- adsorbate-free Co(0001) surface, ordered monolayer of the phosphonic acid C6H7O3P (R-PO(OH)2 → RPO3* + H2, R = phenyl), 3.17 molecules per square nanometre, with 1 in the computational cell: rev-vdW-DF2 average number of bonds to the surface 5 per molecule, average O–Co bond length (molecule–surface) 2.11 angstrom
- adsorbate-free Cu(100) surface, ordered monolayer of the carboxylic acid C7H6O2 (R-COOH → RCOO* + ½ H2, R = phenyl), 4.51 molecules per square nanometre, with 2 in the computational cell: rev-vdW-DF2 average number of bonds to the surface 3 per molecule, average O–Cu bond length (molecule–surface) 2.08 angstrom
- adsorbate-free Mo(110) surface, ordered monolayer of the thiol C2H6S (R-SH → RS* + ½ H2, R = ethyl), 4.77 molecules per square nanometre, with 1 in the computational cell: rev-vdW-DF2 average number of bonds to the surface 4 per molecule, average S–Mo bond length (molecule–surface) 2.60 angstrom
- adsorbate-free Ru(0001) surface, ordered monolayer of the thiol C2H6S (R-SH → RS* + ½ H2, R = ethyl), 4.54 molecules per square nanometre, with 2 in the computational cell: rev-vdW-DF2 average number of bonds to the surface 3 per molecule, average S–Ru bond length (molecule–surface) 2.32 angstrom
- (0001) plane of low quartz (α-SiO2) with a silanol number of 9.7 OH/nm² (all geminal), ordered monolayer of the aminosilane C6H17NSi (O-H* + R-SiMe2(NMe2) → O-SiMe2R* + HNMe2, R = ethyl), 1.95 molecules per square nanometre, with 2 in the computational cell: rev-vdW-DF2 average number of bonds to the surface 1 per molecule, average Si–O bond length (molecule–surface) 1.70 angstrom
- clean (-111) surface of monoclinic HfO2, ordered monolayer of the phosphonic acid C6H7O3P (R-PO(OH)2 → RPO3H* + H*, R = phenyl, H* on a surface anion), 4.58 molecules per square nanometre, with 2 in the computational cell: rev-vdW-DF2 (remark: a proton has passed between the heads, so the equation gives their average form) average number of bonds to the surface 1.5 per molecule, average O–Hf bond length (molecule–surface) 2.19 angstrom
- H/Si(111) (1 ML, on-top sites), ordered monolayer of the alkyne C8H6 (Si-H* + R-C≡CH → Si-CH=CHR*, R = phenyl), 3.13 molecules per square nanometre, with 2 in the computational cell: rev-vdW-DF2 average number of bonds to the surface 1 per molecule, average C–Si bond length (molecule–surface) 1.87 angstrom
- clean TiN(100) surface, ordered monolayer of the thiol C6H6S (R-SH → RS* + ½ H2, R = phenyl), 4.48 molecules per square nanometre, with 2 in the computational cell: rev-vdW-DF2 average number of bonds to the surface 2 per molecule, average S–Ti bond length (molecule–surface) 2.61 angstrom